{"compound": "Σ85 (760)[001] symmetric tilt grain boundary in fcc Rh", "method": "r²SCAN", "remark": "not checked against measurements; a lower structure may exist; may depend on the cell's size", "W_sep [J/m2]": 4.38}
{"compound": "Σ27 (552)[1-10] symmetric tilt grain boundary in bcc Mo", "method": "r²SCAN", "remark": "not checked against measurements", "W_sep [J/m2]": 4.24}